| crystal | space group | system | theory | result |
|---|---|---|---|---|
| Hg2Pb6TeSSe6 | I4mm, No. 107 | - | SevenNet-0 (machine-learned potential) | lowest optical-branch frequency at the BZ center (negative for an imaginary mode) -53.38 cm-1 |
| Sn2HfSrO6 | F-43m, No. 216 | - | MACE-MPA-0 (machine-learned potential) | lowest optical-branch frequency at the BZ center (negative for an imaginary mode) -167.9 cm-1 |
| Ni2LaCaSi4 | Amm2, No. 38 | - | PBEsol | lowest optical-branch frequency at the BZ center (negative for an imaginary mode) 117.7 cm-1 |
| SnAg2Ba2Se4S | Cm, No. 8 | - | PET-OMAD-S (machine-learned potential) | lowest optical-branch frequency at the BZ center (negative for an imaginary mode) 32.61 cm-1 |
| Ta2Mo5Co | Pmmm | - | PET-OMat-S (machine-learned potential) | lowest optical-branch frequency at the BZ center (negative for an imaginary mode) 91.12 cm-1 |
| Pb2Ga4Ca3 | C2/m, No. 12 | - | PET-OMat-S (machine-learned potential) | lowest optical-branch frequency at the BZ center (negative for an imaginary mode) 30.80 cm-1 |
| Sc6SiTe4S | C2/m | - | PET-MAD-S 1.6 (machine-learned potential) | lowest optical-branch frequency at the BZ center (negative for an imaginary mode) 54.08 cm-1 |
| Sc3As4 | I-43d | - | PET-OMat-S (machine-learned potential) | lowest optical-branch frequency at the BZ center (negative for an imaginary mode) 39.25 cm-1 |
| SrCd4Mg | P4/mmm | - | MACE-MPA-0 (machine-learned potential) | lowest optical-branch frequency at the BZ center (negative for an imaginary mode) 46.02 cm-1 |
| NaH3NBr | P2_1, No. 4 | - | MACE-MPA-0+D3(BJ) (machine-learned potential) | lowest optical-branch frequency at the BZ center (negative for an imaginary mode) 49.74 cm-1 |
| PtBaGe2 | R-3m, No. 166 | - | MACE-MPA-0 (machine-learned potential) | lowest optical-branch frequency at the BZ center (negative for an imaginary mode) 74.77 cm-1 |
| XeF2 | I4/mmm, No. 139 | at 2 GPa | MACE-MPA-0+D3(BJ) (machine-learned potential) | lowest optical-branch frequency at the BZ center (negative for an imaginary mode) 164.8 cm-1 |
| NaHSe | P2_1/m, No. 11 | - | PBEsol | lowest optical-branch frequency at the BZ center (negative for an imaginary mode) 47.82 cm-1; orientationally averaged electronic relative permittivity ε_r,∞ 4.094; long-wavelength refractive index n_∞ averaged over polarisation directions 2.023 |
| InSc2S | R-3m, No. 166 | - | PET-MAD-S 1.6 (machine-learned potential) | lowest optical-branch frequency at the BZ center (negative for an imaginary mode) 107.4 cm-1 |
| InSb5Te9 | P3m1, No. 156 | - | rVV10 | lowest optical-branch frequency at the BZ center (negative for an imaginary mode) 14.35 cm-1 |
| HfGeO4 | C2/m, No. 12 | - | SevenNet-0+D3(BJ) (machine-learned potential) | lowest optical-branch frequency at the BZ center (negative for an imaginary mode) 81.12 cm-1 |
| ZnSrGe2O6 | R-3, No. 148 | - | PBEsol | lowest optical-branch frequency at the BZ center (negative for an imaginary mode) 94.45 cm-1; orientationally averaged electronic relative permittivity ε_r,∞ 3.433; long-wavelength refractive index n_∞ averaged over polarisation directions 1.853; optical anisotropy Δn (n_e − n_o) -0.165 |
| C6H4N2Se | P2_1/c, No. 14 | - | rVV10 | lowest optical-branch frequency at the BZ center (negative for an imaginary mode) 34.08 cm-1 |
| Pb2Zr6O | P-3m1, No. 164 | - | PET-MAD-S 1.6 (machine-learned potential) | lowest optical-branch frequency at the BZ center (negative for an imaginary mode) 70.78 cm-1 |
| TiCo4Al3 | I4/mmm | - | PET-OMat-S (machine-learned potential) | lowest optical-branch frequency at the BZ center (negative for an imaginary mode) 191.9 cm-1 |
| Ni3Mg2As | R-3m, No. 166 | - | PET-OMat-S (machine-learned potential) | lowest optical-branch frequency at the BZ center (negative for an imaginary mode) 98.31 cm-1 |
| As4N6O | Pnnm, No. 58 | - | PBEsol | lowest optical-branch frequency at the BZ center (negative for an imaginary mode) -89.28 cm-1; orientationally averaged electronic relative permittivity ε_r,∞ 4.641; long-wavelength refractive index n_∞ averaged over polarisation directions 2.154 |
| RuNi2Cu5 | C2/m | - | MACE-MPA-0 (machine-learned potential) | lowest optical-branch frequency at the BZ center (negative for an imaginary mode) 103.5 cm-1 |
| MoNb2WAs4 | Pmm2, No. 25 | - | PET-OMAD-S (machine-learned potential) | lowest optical-branch frequency at the BZ center (negative for an imaginary mode) 63.96 cm-1 |